Simulation summary

compound	space group	case	theory	reciprocal of the direction-averaged inverse hole effective mass [mₑ]	ΔE vs. the undeformed cell [meV per atom]	avg. in-plane stress (+ = tension) [GPa]
magnesium zinc oxide (MgZnO2)	P3m1	+1% biaxial strain in the (0001) plane	DFT-PBEsol	0.891	1.341	1.901